Calculations on near-interface C_O plus H in an a-HfO2/a-In2O3 stack (distance from interface 1 into the amorphous In2O3: 2.3 Å) with HISS (remark: one site in one model; one charge is only metastable; the glass itself may hold the carrier; the passivant doesn't stay bonded at the defect; a nearby site is lower; a lower state of another sort isn't counted; includes a wider rearrangement of the stack; an unsure charge correction; its depth differs with its charge; the same calculation in HSE06 missed its lab check) yield a (+7/+5) charge transition level above the VBM of amorphous In2O3 of 3.54 eV.